First-principles data

Calculations on Hg2ZnS3 in Imm2 with r2SCAN+rVV10 yield a B_0 of 68 GPa.

With r2SCAN meta-GGA, we obtain for Hf3Sb in No. 82 a B_0 of 122 GPa.

With r2SCAN+rVV10, we obtain for Cd4SSe2Te in No. 121 a B_0 of 53 GPa.

With r2SCAN meta-GGA, we obtain for Fe8Mn in No. 148 a B_0 of 158 GPa.